Computed values

Q: What does r²SCAN give for a neutral O vacancy (site 1 of 3) in KGaCr2O8 (C2/m) (36-atom cell)?
A: The net spin moment of the cell is 2 μB.